Simulation summary

Calculations on the (100) surface of ZrTiO4 (C2/m) (10.3 Å film) with GGA-PBE yield a surface energy of 1.05 J m⁻².
Calculations on the (010) face of orthorhombic MnFeCo2 (Imm2) (6.0 Å film) with MEAM (force field) yield a surface energy of 2.05 J m⁻².
With PET-OMAD-S+D3(BJ) (machine-learned potential), we obtain for the (11-20) face of trigonal Hg3S2Te (P3m1) (4.3 Å film) a surface energy of 0.33 J m⁻².
Calculations on the (100) face of orthorhombic ordered AlP0.5As0.5 (Pmn21) (3.9 Å film) with WC (remark: doubtful: it includes the strain energy of another functional's geometry) yield a surface energy of 0.73 J m⁻².
Calculations on the (0001) face of hexagonal close-packed zirconium (7.7 Å film) with RPBE yield a surface energy of 1.51 J m⁻². Experiment gives Zr (α (hcp), P63/mmc) a mean surface energy of 1.9 J/m².
Calculations on the (0001) face of A-type yttrium oxide (5.8 Å film) with GGA-PBEsol yield a surface energy of 0.87 J m⁻². Experimentally, Y2O3 (cubic, Ia-3) has a mean surface energy of 1.66 J/m² (surface enthalpy).
Calculations on the (100) face of tetragonal Ti4O5 (I4/m) (13.3 Å film) with GGA-PBE yield a surface energy of 1.24 J m⁻².
Calculations on the (10-10) face of rhombohedral InGaS3 (R32) (5.6 Å film) with PBE+D4 (remark: doubtful: it includes the strain energy of another functional's geometry) yield a surface energy of 0.34 J m⁻².